Computed values

1. GeIn<sub>4</sub>Sb<sub>2</sub>Te (space group I-42m): HSE06, intrinsic part, bands filled at 300 K σ<sub>SH</sub> (HSE06) -4 ħ/e S/cm, collinear spin Hall conductivity from HSE06 with spins parallel to the spin current 0 ħ/e S/cm
2. AsLa<sub>5</sub>S<sub>4</sub> (space group I4/mmm): r2SCAN, from the Fermi surface mean free-carrier plasma frequency ω<sub>pl</sub> 4.63 eV